Simulation summary

| Compound | Symmetry | Functional | Result |
|---|---|---|---|
| hafnium disulfide | R-3m, #166 | r2SCAN | valence band edge slope dE_v/dT at 300 K with fixed lattice parameters 0.12 meV/K; zero-point shift ΔE_VBM without lattice expansion 64 meV; phonon-induced shift of the valence band top at T = 300 K in a fixed cell 82 meV |
| rock-salt barium oxide | - | r2SCAN | valence band edge slope dE_v/dT at 300 K with fixed lattice parameters 0.25 meV/K; zero-point shift ΔE_VBM without lattice expansion 189 meV; phonon-induced shift of the valence band top at T = 300 K in a fixed cell 224 meV |
| magnesium sulfate | Cmcm, #63 | r2SCAN | CBM shift per unit temperature at 300 K excluding lattice expansion -0.46 meV/K; CBM ZPR (fixed lattice) -329 meV; CBM renormalization at 300 K without thermal expansion -400 meV |
| calcite-type scandium borate | - | r2SCAN | valence band edge slope dE_v/dT at 300 K with fixed lattice parameters 0.41 meV/K; zero-point shift ΔE_VBM without lattice expansion 379 meV; phonon-induced shift of the valence band top at T = 300 K in a fixed cell 438 meV |
| AlIn₃Sb₄ | I-42m, #121 | r2SCAN | CBM shift per unit temperature at 300 K excluding lattice expansion -0.08 meV/K; CBM ZPR (fixed lattice) -7 meV; CBM renormalization at 300 K without thermal expansion -26 meV |
| chalcopyrite BeSiP₂ | - | r2SCAN | valence band edge slope dE_v/dT at 300 K with fixed lattice parameters 0.14 meV/K; zero-point shift ΔE_VBM without lattice expansion 48 meV; phonon-induced shift of the valence band top at T = 300 K in a fixed cell 72 meV |
| Al2GeSe | I-42d | r2SCAN | CBM shift per unit temperature at 300 K excluding lattice expansion -0.19 meV/K; CBM ZPR (fixed lattice) -39 meV; CBM renormalization at 300 K without thermal expansion -77 meV |
| orthorhombic ZnSiN2 | Pna21 | r2SCAN | valence band edge slope dE_v/dT at 300 K with fixed lattice parameters 0.22 meV/K; zero-point shift ΔE_VBM without lattice expansion 183 meV; phonon-induced shift of the valence band top at T = 300 K in a fixed cell 219 meV |
| C-type lutetium pyrosilicate | - | r2SCAN | CBM shift per unit temperature at 300 K excluding lattice expansion -0.33 meV/K; CBM ZPR (fixed lattice) -202 meV; CBM renormalization at 300 K without thermal expansion -255 meV |
| Hf3TiO8 | P-1 | r2SCAN | CBM shift per unit temperature at 300 K excluding lattice expansion -0.23 meV/K; CBM ZPR (fixed lattice) -436 meV; CBM renormalization at 300 K without thermal expansion -475 meV |
| zinc-blende GaN | F-43m | r2SCAN | valence band edge slope dE_v/dT at 300 K with fixed lattice parameters 0.16 meV/K; zero-point shift ΔE_VBM without lattice expansion 103 meV; phonon-induced shift of the valence band top at T = 300 K in a fixed cell 131 meV |
| Cu2O | Pn-3m | r2SCAN | CBM shift per unit temperature at 300 K excluding lattice expansion -0.57 meV/K; CBM ZPR (fixed lattice) -51 meV; CBM renormalization at 300 K without thermal expansion -193 meV |
| Ca3AsN | Pnma | r2SCAN | CBM shift per unit temperature at 300 K excluding lattice expansion -0.07 meV/K; CBM ZPR (fixed lattice) -51 meV; CBM renormalization at 300 K without thermal expansion -60 meV |
| Cu3NbSe2S2 | Cmm2 | r2SCAN | valence band edge slope dE_v/dT at 300 K with fixed lattice parameters 0.08 meV/K; zero-point shift ΔE_VBM without lattice expansion 12 meV; phonon-induced shift of the valence band top at T = 300 K in a fixed cell 29 meV |
| Ga₄CaBaO₈ | Imm2, #44 | r2SCAN | CBM shift per unit temperature at 300 K excluding lattice expansion -0.42 meV/K; CBM ZPR (fixed lattice) -170 meV; CBM renormalization at 300 K without thermal expansion -246 meV |